Computed values

compound & system & functional & remark & Hf 4f7/2 core-level binding energy (CLBE, from the surface's pre-adsorption vacuum level, aligned to one measured peak) [eV] \\
\hline
hydroxyl-covered monoclinic HfO2(-111) with OH densities of 2.3 nm⁻² (terminal) and 2.3 nm⁻² (bridging) & Hf atom (in C4H11HfN2; bonded to 2 N and C, and to 2 O of the surface) of the adsorbed product of the step O-Hf(NMe2)3* → O-Hf(NMe2)(NMeCH2)* + HNMe2 (earlier: Hf(NMe2)4 binds at O-H and loses NMe2 as HNMe2), coverage 0.76 per nm² & HSE06 ΔSCF on r²SCAN+rVV10 geometries & its lab check passed, but had no case like this; its calibration, in a metal, may not carry over; the product may have lower forms; less sure for a transition metal in a compound & 20.41 \\
α-cristobalite SiO2(101) with 4.9 single silanols per nm² & Hf atom (in C8H23HfN4; bonded to 4 N, and to 2 O of the surface) of the adsorbed product of the step O-Hf(NEtMe)3* + Me2NNH2 → O-Hf(NEtMe)2(NHNMe2)* + HNEtMe (earlier: Hf(NEtMe)4 binds at O-H and loses NEtMe as HNEtMe), coverage 0.61 per nm² & PBEsol ΔSCF on r²SCAN+rVV10 geometries & its lab check passed, but had no case like this; its calibration, in a metal, may not carry over; the product may have lower forms; less sure for a transition metal in a compound & 20.46 \\